Task: estimate the vdW-DF-cx result for CPb2 (space group #225).
Answer: average volume per atom 23.6 Å³ per atom